Computed values

With PBEsol at r2SCAN's lattice, we obtain for a vacancy on the nitrogen sublattice next to magnesium on the silicon site (VN–MgSi) in beta-Si3N4 (P63/m, No. 176) (q = +1, point group Cs) an average Mg–N bond length over 3 bonds to the defect Mg of 1.928 Å.